With rev-vdW-DF2, we obtain for the (110) surface of ScInN2 (P4/mmm) (9.1 Å film) an E_vac − E_CBM of 4.02 eV.
With PBE, we obtain for the (100) Si3CGe2 surface (I-4m2, tetragonal) (d_slab = 7.3 Å, hydrogen termination) an E_vac − E_CBM of 3.55 eV.
With HSE06, we obtain for the (10-10) surface of wurtzite InSb (P63mc) (12.1 Å film) an E_vac − E_CBM of 3.88 eV. As measured, InSb (zincblende, F-43m) has an electron affinity of 4.6 eV (300 K).
Calculations on a sheet of CdI2-type HfSe2 (1-layer-thick film) with LDA yield an E_vac − E_CBM of 5.24 eV.
With PBE+rVV10L, we obtain for the (110) surface of CsCl-type CsI (Pm-3m) (6.6 Å film) an E_vac − E_CBM of 1.70 eV. In the lab, CsI (Pm-3m) shows an electron affinity of 0.1 eV.
With PBEsol, we obtain for the (001) facet of low cristobalite (SiO2) (5.3 Å slab) an E_vac − E_CBM of 4.92 eV. In the lab, SiO2 (amorphous) shows an electron affinity of 0.9 eV (298 K).
With revPBE+D3(BJ), we obtain for a sheet of alpha-MgCl2 (R-3m) (2 layers) an E_vac − E_CBM of 2.03 eV.
With LDA, we obtain for a sheet of 2H-WSSe (P6_3mc, hexagonal) (3-layer slab) (remark: doubtful) an E_vac − E_CBM of 3.32 eV.
With r2SCAN, we obtain for the (100) surface of rutile TiO2 (P42/mnm) (11.5 Å film) an E_vac − E_CBM of 5.59 eV. In experiments on TiO2 (rutile, P42/mnm), the electron affinity is 4 eV.
With HSE06@PBE, we obtain for the (010) InAl2Sb3 surface (Imm2, orthorhombic) (13.5 Å slab) an E_vac − E_CBM of 3.81 eV.
Calculations on the (11-20) InGaSb2 surface (P3m1, trigonal) (8.9 Å slab) with r2SCAN+D3(BJ) yield an E_vac − E_CBM of 3.82 eV.
With PBE, we obtain for the (110) half-Heusler HfNiSi surface (8.1 Å slab) an E_vac − E_CBM of 3.89 eV.